DFT results

Compound	System	Functional	Remark	Electron affinity [eV]
GeSb<sub>2</sub>SeTe<sub>3</sub>	sheet	DFT (PBEsol)	doubtful	4.51